{"compound": "Zn monomer at an A step (square microfacet) on Os(0001)", "method": "transition-state theory on r²SCAN+rVV10", "remark": "this method missed its lab check on barriers; only a scale, as the barrier is under 3 kT", "jump rate per path over the step edge to the lower terrace at 25 °C [s⁻¹]": 3.3e+11, "jump rate per path over the step edge to the lower terrace at 100 °C [s⁻¹]": 4.7e+11, "jump rate per path over the step edge to the lower terrace at 250 °C [s⁻¹]": 6.9e+11, "jump rate per path over the step edge to the lower terrace at 400 °C [s⁻¹]": 8.6e+11}
{"compound": "Ir monomer at an A step (square microfacet) on Ag(111)", "method": "transition-state theory on RPBE with r²SCAN+rVV10's prefactor", "remark": "the same calculation in r2SCAN+rVV10 missed its lab check on barriers; the adatom is metastable, as it's lower once it enters or rearranges the surface", "jump rate per path over the step edge to the lower terrace at 25 °C [s⁻¹]": 0.036, "jump rate per path over the step edge to the lower terrace at 100 °C [s⁻¹]": 21, "jump rate per path over the step edge to the lower terrace at 250 °C [s⁻¹]": 32000, "jump rate per path over the step edge to the lower terrace at 400 °C [s⁻¹]": 1.8e+06}
{"compound": "single Ir adatom at a B-type step on Ir(111) with Al in every other edge site", "method": "transition-state theory on r²SCAN+rVV10", "remark": "this method missed its lab check on barriers; the adatom is metastable, as it's lower once it enters or rearranges the surface; the program warned about an electronic state; the added element's arrangement is assumed", "jump rate per path over the step edge to the lower terrace at 25 °C [s⁻¹]": 0.044}
{"compound": "Au monomer at an A step (square microfacet) on Ru(0001)", "method": "transition-state theory on PBEsol", "remark": "the same calculation in r2SCAN+rVV10 missed its lab check on barriers", "jump rate per path over the step edge to the lower terrace at 25 °C [s⁻¹]": 6.7e+06, "jump rate per path over the step edge to the lower terrace at 100 °C [s⁻¹]": 7.7e+07, "jump rate per path over the step edge to the lower terrace at 250 °C [s⁻¹]": 1.2e+09, "jump rate per path over the step edge to the lower terrace at 400 °C [s⁻¹]": 5.7e+09}
{"compound": "Rh monomer at an A step (square microfacet) on Au(111)", "method": "transition-state theory on RPBE with r²SCAN+rVV10's prefactor", "remark": "the same calculation in r2SCAN+rVV10 missed its lab check on barriers; the adatom is metastable, as it's lower once it enters or rearranges the surface", "jump rate per path over the step edge to the lower terrace at 25 °C [s⁻¹]": 790, "jump rate per path over the step edge to the lower terrace at 100 °C [s⁻¹]": 61000, "jump rate per path over the step edge to the lower terrace at 250 °C [s⁻¹]": 8.7e+06, "jump rate per path over the step edge to the lower terrace at 400 °C [s⁻¹]": 1.4e+08}
{"compound": "Mn monomer at an A step (square microfacet) on Cu(111)", "method": "transition-state theory on r²SCAN+rVV10", "remark": "this method missed its lab check on barriers", "jump rate per path over the step edge to the lower terrace at 25 °C [s⁻¹]": 950, "jump rate per path over the step edge to the lower terrace at 100 °C [s⁻¹]": 70000, "jump rate per path over the step edge to the lower terrace at 250 °C [s⁻¹]": 9.5e+06, "jump rate per path over the step edge to the lower terrace at 400 °C [s⁻¹]": 1.5e+08}